rVV10 predicts that a 2D sheet of tungsten disulphide (WS2) [P6_3/mmc, #194] (1 layer) has a me* of 0.32 m0.
MACE-MPA-0 (machine-learned potential) gives a neutral Y vacancy (V_{Y}) in YNi2Ge2 [I4/mmm, #139] (25-atom cell, from the pure elements) a formation energy E_f of 3.88 eV.
PET-OMat-S (machine-learned potential) predicts that FeCoB2 [Pmn2_1, #31] (remark: without LO-TO splitting) has a highest phonon wavenumber at q = 0 (without LO–TO splitting) of 730 1/cm.
LDA predicts that Mg on the Li site (Mg_{Li}) (9-fold site) in lithium antimonide (Li3Sb) [P6_3/mmc, #194] (16.7% Mg) has a lattice parameter a of 4.712 Å, a unit-cell edge length c of 8.200 Å, an average of the 9 shortest interatomic distances from the doping site of 2.959 Å and a ΔV/V (per-atom volumes) of 7.674 %.
WC gives Cd2SSe [R-3m, #166] (remark: doubtful) a density of states N(E) averaged over approximately EF ± 0.2 eV of 0.129 states/eV per atom.
PBEsol gives sodium sulphate-III a ⟨ε∞⟩ of 2.303 and a long-wavelength refractive index n∞ averaged over polarisation directions of 1.518. Measurements on Na2SO4 (orthorhombic, Fddd) find a refractive index of 1.484.
PET-OMat-S (machine-learned potential) gives Sn3SiGe [Pm, #6] a speed of sound (longitudinal, polycrystalline) of 4.002 km/s, an isotropic aggregate VS of 2.330 km/s and a Debye temperature from elastic constants of 246.4 K.
PBE gives Pt2Mo-type MoNi2(001) (7.6 Å film) a density of states N(E) averaged over approximately EF ± 0.2 eV of 1.206 states/eV per atom.
LDA predicts that MgZnGeO4 [C2/m, #12] (remark: doubtful: it includes the strain energy of another functional's geometry) has an E_f of -2.14 eV/atom.
PBEsol predicts that PtNiGeSi(100) [Pmn2_1, #31] (5.2 Å film) has a surface energy σ of 1.61 J/m².
PBEsol gives γ′-Fe3PdN a density of states N(E) averaged over approximately EF ± 0.4 eV of 0.944 states/eV per atom, a spin polarization ratio near the Fermi energy of -52.07 % and a largest on-site spin moment of 2.500 Bohr magnetons.
HSEsol predicts that nickel metaphosphate (NiP2O6) [C2/c, #15] has a theoretical widest gap in the density of states around EF of 5.594 eV, a theoretical energy gap between occupied and unoccupied states of 5.594 eV and a largest on-site spin moment of 1.780 Bohr magnetons.
PBEsol predicts that RuCo5(100) [C2/m, #12] (12.2 Å film) has an average nearest-neighbour interatomic distance of 2.433 Å, an extent of the slab's atomic coordinates along the surface normal of 10.18 Å and a shortest interatomic distance of 2.399 Å.
PBE gives a 2D sheet of TaMoS4 [C2/m, #12] (2 layers) a density of states N(E) averaged over approximately EF ± 0.2 eV of 0.458 states/eV per atom.
PBE predicts that Ba2AlSb(010) [Amm2, #38] (10.5 Å film) has a density of states N(E) averaged over approximately EF ± 0.2 eV of 0.926 states/eV per atom.
PBEsol predicts that InAl2P3(010) [Imm2, #44] (5.9 Å film) has a theoretical direct band gap of 0.684 eV.